DFT results

crystal & symmetry & system & functional & result \\
\hline
GePN3 & P21 & - & hybrid DFT (HSE06) & computed E_g 5.49 eV \\
Hf5Ge3N & P63/mcm & - & DFT (r2SCAN) & net magnetization 0.00 μB per atom \\
double perovskite Ca₂MgWO₆ & - & (113̄) surface & DFT (r2SCAN) & surface formation energy 1.31 J/m2 \\
Nb₃MoS₈ & Pm & - & linear response in r²SCAN & electron-phonon mass enhancement parameter λ 1.49 \\